BEEF-vdW run on Ru2FeAl (space group P4/mmm), Ge substituting for Al, 1 in 8 finished: D(E) averaged from about 0.4 eV below to about 0.4 eV above EF = 0.710 states/eV per atom, spin polarisation near the Fermi level = 1.37 %, net μ_spin per cell = 22.88 μ_B, largest local spin magnetic moment μ_spin = 2.520 μ_B
DFT-PBEsol run on Ba2MgAu (space group R3m), (11-20) surface, 14.2 Å film finished: D(E) averaged from about 0.2 eV below to about 0.2 eV above EF = 0.905 states/eV per atom
DFT-HSE06 run on Au4SnSiSb2 (space group Imma) finished: cell volume per atom = 21.6 Å³/atom
DFT-r2SCAN run on (001)-oriented BaPdIn surface (space group C2/m, #12), 5.7 Å thin film finished: average nearest-neighbor distance = 2.784 Å, separation of the film's two opposite outermost atomic planes = 3.704 Å, min. internuclear distance = 2.705 Å
DFT-r2SCAN run on stannite Cu₂CdSiTe₄, W on the Cu site, 10% W doping finished: lattice parameter along the a axis = 6.159 Å, cell length c = 11.99 Å, avg. dopant–NN distance (4 neighbors) = 2.601 Å, change in cell volume per atom = 1.529 %
MS1 run on (100)-oriented CrP₂ surface (space group C2/m, #12), 7.1 Å thin film finished: D(E) averaged from about 0.2 eV below to about 0.2 eV above EF = 0.339 states/eV per atom
DFT-r2SCAN run on Au₃InSnBi (space group R3, #146), neutral Bi self-interstitial, simulation box of 24 atoms (remark: doubtful: the cells may differ in a second way, such as a distortion that only some of them made, so their differences needn't come from the stated change) finished: displacement d_max of the most displaced host atom = 2.777 Å
DFT-r2SCAN run on Ti₄Au₄AlTl₃ (space group P4̄3m, #215) finished: orientationally averaged effective hole mass (harmonic average) = 1.169 m0, Hill shear modulus = 40.43 GPa, Young's modulus E in the Hill approximation = 108.6 GPa, excess enthalpy over a mechanical mixture of F4̄3m TiAuAl and F4̄3m TiAuTl = -8.349 meV per atom, Hill-averaged Poisson ratio = 0.343, longitudinal wave velocity of the polycrystalline aggregate = 3.952 km s⁻¹
mBEEF run on InSb, Mo on the In site, 1-in-16 replacement (remark: doubtful: it includes the strain energy of another functional's geometry) finished: ΔE_sub = 3.03 eV
MACE-MPA-0 (machine-learned potential) run on AuSnAs (space group C2, #5) finished: softest optical mode frequency at q = 0 (negative if unstable) = 46.97 1/cm
DFT-r2SCAN run on HfMoSb4 (space group Cm), (010) surface, 9.0 Å film finished: electron work function = 4.46 eV
DFT-PBEsol run on V₄Al₅ (space group I4/mmm, #139) finished: D(E) averaged from about 0.2 eV below to about 0.2 eV above EF = 0.646 states/eV per atom, Hill shear modulus = 64.17 GPa, Young's modulus E in the Hill approximation = 167.3 GPa, elastic modulus C11 = 245.5 GPa, elastic modulus C12 = 60.53 GPa, elastic modulus C13 = 118.5 GPa
r2SCAN+SOC run on Sn₄Ge₂STe₅ (space group P3m1, #156), neutral Sn vacancy defect (site 1 of 4), 36-atom supercell, elemental reference states (remark: doubtful: it includes the strain energy of another functional's geometry) finished: formation enthalpy = 0.20 eV
DFT-r2SCAN run on VFe₂PdPt₅ (space group Fmm2, #42) (remark: doubtful) finished: theoretical bandgap energy = 0.00 eV
DFT-PBEsol run on Ba₂Cu₄Zn₅ (space group C2/m, #12) finished: cell volume per atom = 19.6 Å³/atom
DFT-r2SCAN run on (100)-oriented Ta₄W surface (space group I4/m, #87), 3.6 Å thin film finished: specific surface energy = 3.07 J m-2